First-principles data

Calculations on Nb2VBi in P4/mmm with WC yield a density of states within about 0.4 eV of the Fermi level of 0.779 states/eV per atom.
Calculations on the Mg-Y-Au compound MgYAu2 in P4/mmm with SCAN yield a density of states within about 0.4 eV of the Fermi level of 0.441 states/eV per atom.
With vdW-DF3-opt1, we obtain for Y10PN in P2/m a density of states within about 0.4 eV of the Fermi level of 1.189 states/eV per atom.
Calculations on Sc6As2PSb3 in C2/m with DFT (PBEsol) yield a density of states within about 0.4 eV of the Fermi level of 0.249 states/eV per atom, a shear modulus (Hill average) of 45.72 GPa, a Young's modulus (Hill average) of 116.0 GPa, a Poisson's ratio (Hill average) of 0.269, a longitudinal speed of sound in a polycrystal of 5.268 km/s and a transverse speed of sound in a polycrystal of 2.963 km/s.
With optB88-vdW, we obtain for the hafnium titanium telluride HfTiTe4 in I-4m2 a density of states within about 0.4 eV of the Fermi level of 0.642 states/eV per atom.
With HISS, we obtain for the niobium rhodium bismuth antimonide Nb2Rh2BiSb in P-4m2 a density of states within about 0.4 eV of the Fermi level of 0.410 states/eV per atom, a spin polarisation near the Fermi level of 82.81 %, a largest spin moment on one atom of 1.440 μB and an energy of mixing from NbRhSb and NbRhBi in the F-43m structure of -31.77 meV/atom.
Calculations on the yttrium scandium germanide Y3ScGe4 in Cm with AM05 yield a density of states within about 0.4 eV of the Fermi level of 0.517 states/eV per atom and an energy of mixing from ScGe and YGe in the Cmcm structure of 20.34 meV/atom.
Calculations on GaAl7N4As4 in R3m (cell parameters taken from GaAl7N4P4) with SOGGA11 yield a density of states within about 0.4 eV of the Fermi level of 0.130 states/eV per atom.
With LDA (VWN), we obtain for cadmium selenide in P3221 (cell parameters taken from HgSe) a density of states within about 0.4 eV of the Fermi level of 0.093 states/eV per atom.
With r2SCAN+SOC, we obtain for the magnesium molybdenum oxide MgMo2O4 in Fd-3m (under an applied pressure of 3 GPa) a density of states within about 0.4 eV of the Fermi level of 0.462 states/eV per atom.
With DFT (PBEsol), we obtain for Ba3Cu2AgO6 in C2/m a density of states within about 0.4 eV of the Fermi level of 0.293 states/eV per atom, a shear modulus (Hill average) of 54.28 GPa, a Young's modulus (Hill average) of 138.9 GPa, a highest zone-centre vibration of the computed cell of 474.1 cm⁻¹, an energy of mixing from BaCuO2 and BaAgO2 in the P4/mmm structure of -7.221 meV/atom and a Poisson's ratio (Hill average) of 0.280.
With DFT (PBEsol), we obtain for the Co-Hf-Ga compound Co4Hf3Ga in Im-3m a density of states within about 0.4 eV of the Fermi level of 0.827 states/eV per atom, a spin polarisation near the Fermi level of 5.00 %, a shear modulus (Hill average) of 59.42 GPa, a Young's modulus (Hill average) of 159.9 GPa, a highest zone-centre vibration of the computed cell of 199.9 cm⁻¹ and a largest spin moment on one atom of 0.464 μB.
With BLYP, we obtain for Ti4B3C in Cm a density of states within about 0.4 eV of the Fermi level of 0.524 states/eV per atom.
Calculations on the V-Cr-Ru compound VCr3Ru4 in Im-3m with WC yield a density of states within about 0.4 eV of the Fermi level of 1.331 states/eV per atom, a spin polarisation near the Fermi level of 53.25 % and a largest spin moment on one atom of 1.802 μB.
With SG4, we obtain for the Hf-Zr-Cr compound HfZrCr4 in F-43m a density of states within about 0.4 eV of the Fermi level of 0.779 states/eV per atom.
Calculations on MgMn6Se5Te2 in R3m with DFT (PBEsol) (remark: not the ground state) yield a density of states within about 0.4 eV of the Fermi level of 0.459 states/eV per atom, a spin polarisation near the Fermi level of -62.42 % and a largest spin moment on one atom of 4.381 μB.
With HSE06 hybrid DFT, we obtain for the Co-Ni-Ir compound Co9NiIr2 in P-62m (remark: doubtful: the run may have ended in a false, metastable or unconverged electronic or spin state) a density of states within about 0.4 eV of the Fermi level of 0.303 states/eV per atom, a spin polarisation near the Fermi level of -21.30 %, a largest spin moment on one atom of 2.205 μB and an energy of mixing from Co3Ni and Co3Ir in the P-6m2 structure of -11.87 meV/atom.
With WC, we obtain for the Ta-Ni-Al compound Ta2NiAl3 in P63/mmc a density of states within about 0.4 eV of the Fermi level of 0.455 states/eV per atom.
With HSE06 hybrid DFT, we obtain for Nb2VAu2 in Fmmm a density of states within about 0.4 eV of the Fermi level of 0.537 states/eV per atom.
Calculations on the Ti-Co-Ni compound Ti4CoNi7 in P2/m with PBEsol+SOC yield a density of states within about 0.4 eV of the Fermi level of 1.341 states/eV per atom.
With HSE03, we obtain for the La-Ir-Ni-Pd compound La4Ir4NiPd in C2/m a density of states within about 0.4 eV of the Fermi level of 0.478 states/eV per atom.
Calculations on V3ZrS5Te3 in P3m1 with rVV10 yield a density of states within about 0.4 eV of the Fermi level of 0.742 states/eV per atom, a spin polarisation near the Fermi level of 62.38 % and a largest spin moment on one atom of 1.239 μB.
Calculations on Nb6Cu3Ag in Amm2 with DFT (PBEsol) (remark: doubtful: it relaxed to a cell whose proportions differ from the given one's by over 8%) yield a density of states within about 0.4 eV of the Fermi level of 0.607 states/eV per atom, a shear modulus (Hill average) of 63.85 GPa, a Young's modulus (Hill average) of 170.6 GPa, a highest zone-centre vibration of the computed cell of 251.7 cm⁻¹, an energy of mixing from Nb3Cu2 and Nb3Ag2 in the I4/mmm structure of 15.76 meV/atom and a Poisson's ratio (Hill average) of 0.336.
Calculations on the Fe-Al-Zn compound Fe9Al2Zn in P-3m1 with DFT (PBEsol) yield a density of states within about 0.4 eV of the Fermi level of 0.799 states/eV per atom, a spin polarisation near the Fermi level of -9.71 %, a shear modulus (Hill average) of 54.52 GPa, a Young's modulus (Hill average) of 147.8 GPa, a highest zone-centre vibration of the computed cell of 379.6 cm⁻¹ and a largest spin moment on one atom of 2.321 μB.
With r2SCAN+SOC, we obtain for Nb3CuAu2Zn6 in Cmmm a density of states within about 0.4 eV of the Fermi level of 0.382 states/eV per atom.
With r2SCAN meta-GGA, we obtain for the niobium tungsten oxide Nb3WO8 in Pm-3m a density of states within about 0.4 eV of the Fermi level of 1.091 states/eV per atom.
Calculations on BaSr3Cd4In4 in Pm with r2SCAN meta-GGA yield a density of states within about 0.4 eV of the Fermi level of 0.487 states/eV per atom.
Calculations on the Ta-Nb-Mo-Pt compound Ta3NbMo3Pt in Pmmm with HSE06 hybrid DFT yield a density of states within about 0.4 eV of the Fermi level of 0.448 states/eV per atom, a highest zone-centre vibration of the computed cell of 264.6 cm⁻¹ and an energy of mixing from Nb4Mo3Pt and Ta4Mo3Pt in the Pmmm structure of 2.172 meV/atom.
With HSE12, we obtain for HfPtSe2Te2 in C2/m a density of states within about 0.4 eV of the Fermi level of 0.108 states/eV per atom.
With HSE06 hybrid DFT, we obtain for the Cr-Ru-In compound CrRu2In in R-3m (remark: not the ground state) a density of states within about 0.4 eV of the Fermi level of 0.480 states/eV per atom, a spin polarisation near the Fermi level of -14.24 % and a largest spin moment on one atom of 3.265 μB.
With AM05, we obtain for Ni4SeO3 in I-42m a density of states within about 0.4 eV of the Fermi level of 0.690 states/eV per atom and an energy of mixing from NiO and NiSe in the P42/mmc structure of 185.7 meV/atom.
With DFT-LDA, we obtain for the Ta-Nb-V-Al compound Ta3NbV4Al4 in Pmm2 a density of states within about 0.4 eV of the Fermi level of 0.863 states/eV per atom.